Computed values

optPBE-vdW run on Zr4InSiC2 (P-6m2), neutral C_i center, 32-atom supercell finished: density of states N(E) averaged over approximately EF ± 0.4 eV = 0.356 states/eV per atom
HISS run on Zn3Al3Ga2 (R-3m) (remark: doubtful: it relaxed to a cell whose proportions differ from the given one's by over 8%) finished: density of states N(E) averaged over approximately EF ± 0.4 eV = 0.267 states/eV per atom, G_VRH = 44.18 GPa, VRH Young's modulus = 111.4 GPa, second-order elastic constant C11 = 137.8 GPa, second-order elastic constant C12 = 53.62 GPa, second-order elastic constant C13 = 49.18 GPa
optB88-vdW run on Ca3Zn2Ga9 (C2/m), Zr substituting for Ca (12-fold site), 1 in 6 finished: density of states N(E) averaged over approximately EF ± 0.4 eV = 0.319 states/eV per atom
mBEEF run on PdCu3 (P63/mmc), neutral N interstitial, 24-atom cell finished: density of states N(E) averaged over approximately EF ± 0.4 eV = 0.325 states/eV per atom
PBEsol+SOC run on rhombohedral CuFeO2 finished: density of states N(E) averaged over approximately EF ± 0.4 eV = 0.819 states/eV per atom, largest local spin magnetic moment μ_spin = 3.653 μB, magnitude of the largest atomic orbital magnetic moment = 0.036 μB; vs experiment: ordered moment = 4.4 μB (delafosite, for Fe)
DFT (LDA) run on HgInCl (I4/mmm), Pb_In center, 1 out of 10 finished: density of states N(E) averaged over approximately EF ± 0.4 eV = 0.211 states/eV per atom
DFT-r2SCAN run on TiMnCo4 (F-43m) (remark: doubtful) finished: density of states N(E) averaged over approximately EF ± 0.4 eV = 0.880 states/eV per atom, electron spin polarization in an energy window around EF = -52.37 %, largest local spin magnetic moment μ_spin = 3.758 μB
SOGGA11 run on W2V2S7Se (P1) finished: density of states N(E) averaged over approximately EF ± 0.4 eV = 0.336 states/eV per atom, electron spin polarization in an energy window around EF = -18.03 %, largest local spin magnetic moment μ_spin = 0.703 μB
DFT-HSE06 run on YAu2Al3 (P6/mmm), Zn substituting for Al, 1 in 18 finished: density of states N(E) averaged over approximately EF ± 0.4 eV = 0.229 states/eV per atom
r2SCAN+rVV10+SOC run on Ti2W2C3 (R3m) finished: density of states N(E) averaged over approximately EF ± 0.4 eV = 0.412 states/eV per atom
DFT-r2SCAN run on Mn2Co3Si (Cmmm) finished: density of states N(E) averaged over approximately EF ± 0.4 eV = 0.573 states/eV per atom, electron spin polarization in an energy window around EF = 46.15 %, largest local spin magnetic moment μ_spin = 3.364 μB
DFT-PBEsol run on CuFeCoGe2 (Pmma), Li_Cu center, Li doping level: 12.5% finished: density of states N(E) averaged over approximately EF ± 0.4 eV = 0.654 states/eV per atom
DFT-r2SCAN run on ScZrAuZn (P4mm) finished: density of states N(E) averaged over approximately EF ± 0.4 eV = 0.795 states/eV per atom
HSE06+D3(BJ) run on Hf3S4Te2 (P3m1), neutral V_Hf center (site 2 of 3), 36-atom supercell (remark: doubtful: the cell, or its vacuum, may be too small for this result) finished: density of states N(E) averaged over approximately EF ± 0.4 eV = 0.102 states/eV per atom
DFT-HSE06 run on Nb2MoN3 (P-6m2), C_N center (site 2 of 3), 1 out of 24 finished: density of states N(E) averaged over approximately EF ± 0.4 eV = 0.294 states/eV per atom
vdW-DF2 run on Au6Sn2Bi (C2/c) finished: density of states N(E) averaged over approximately EF ± 0.4 eV = 0.366 states/eV per atom